Simulation summary

compound & system & theory & remark & log10 of the uptake rate ratio of W(110) to HfO$_{2}$ at 150 °C & log10 of the uptake rate ratio of W(110) to HfO$_{2}$ at 250 °C & log10 of the uptake rate ratio of W(110) to HfO$_{2}$ at 350 °C \\
\hline
pair of bare W(110) and, as its reference, amorphous HfO$_{2}$ with 6.7 OH/nm² & initial uptake of tetrakis(dimethylamido)hafnium after the inhibitor trimethylamine (100 Pa; a layer with a one-molecule gap in each cell wherever it stays), P$_{prec}$ = 10 Pa & transition-state theory on optB88-vdW//r²SCAN+rVV10 (no better than guessing on published processes) & r2SCAN+rVV10 missed its lab check on sticking probabilities; first steps on ideal surfaces, not a film's selectivity; one patch of a glass that a learned potential made; this approach missed its lab check on selectivity & -12.1 & -11.8 & -11.6 \\